Calculated properties

Within optB86b-vdW on r2SCAN geometries, vacancy-mediated migration of Cu in orthorhombic ZrSi2 (Cmcm) (on Si's site, paired with a vacancy of Si, axes c < a < b) (remark: not checked against measurements) is found to have a solute-vacancy binding energy (positive if they attract) of -0.25 eV.
Within HSE06, an As vacancy with added NH near the interface of Al2O3 on As-terminated In0.5Ga0.5As(001) (1.1 Å into the In0.5Ga0.5As from interface 1, the upper As-terminated (001) face of In0.5Ga0.5As against Al2O3) (remark: one site in one model; this method missed its lab check) is found to have an isotropic In-115 hyperfine coupling of the atom with the most spin (charge state 0) of 3775.9 MHz.
Within PBEsol, the band of the bend of OH bonded to two Hf (the higher in wavenumber of 2 such; one mode per cell) at the reacting site after the step O-H* + ZrCl4 → O-ZrCl3* + HCl on hydroxylated m-HfO2(-111) with 2.3 terminal and 2.3 bridging OH groups per nm² (1.3 nm² cell) (remark: not checked against measurements; the product may have lower forms) is found to have an infrared intensity (per cell, field normal to the surface) of 0.3 km/mol.
Within transition-state theory on r2SCAN+rVV10, the reaction O-SiHCl2* + O3 → O-SiCl2(OOOH)* (oxidant's insertion; following O-H* + SiHCl3 → O-SiHCl2* + HCl; the grafted Si is bonded to one O of the surface) on hydroxylated α-cristobalite SiO2(101) with 4.9 single silanols per nm² (1.63 nm² cell) (remark: not checked against measurements; one determinant describes ozone poorly) is found to have a log10 of the rate of crossing the barrier in s⁻¹ (from the gas at 1 Torr, per free site, 100 °C) of 0.8, a log10 of the rate of crossing the barrier in s⁻¹ (from the gas at 1 Torr, per free site, 200 °C) of 1.1, a log10 of the rate of crossing the barrier in s⁻¹ (from the gas at 1 Torr, per free site, 300 °C) of 1.3, a log10 of the rate of crossing the barrier in s⁻¹ (from the gas at 1 Torr, per free site, 400 °C) of 1.5, a log10 of the rate constant of crossing the barrier in s⁻¹ (from the adsorbed state, 100 °C) of 7.4 and a log10 of the rate constant of crossing the barrier in s⁻¹ (from the adsorbed state, 200 °C) of 8.3.